Computed values

According to r2SCAN+rVV10, single Fe adatom on a free-standing pristine 1T-PtSe2 monolayer (adsorption configuration, supercell of 48 atoms excluding the adatom) (remark: the spin state depends on the k-mesh) has a highest filled level relative to the vacuum (on the atom's side) of -4.63 eV and a lowest empty level relative to the vacuum (on the atom's side) of -4.37 eV.
At the r2SCAN+rVV10 level, one Pb atom on free-standing pristine monolayer 1T-PtSe2 (where it lands, in a periodic sheet of 48 atoms) shows a highest filled level relative to the vacuum (on the atom's side) of -4.62 eV and a lowest empty level relative to the vacuum (on the atom's side) of -4.15 eV.